* Al4Si3O12 (I-42d, #122): DFT (r2SCAN) formation energy -3.2 eV/atom
* Na4Mg2Sn6B9N9Se16 (P3m1, #156): r²SCAN+rVV10 formation energy -1.0 eV/atom
* VCrP (Pnma): r²SCAN+rVV10 formation energy -0.7 eV/atom
* Ti3Ru2Pd2 intermetallic (I4/mmm, #139): DFT (r2SCAN) formation energy -0.7 eV/atom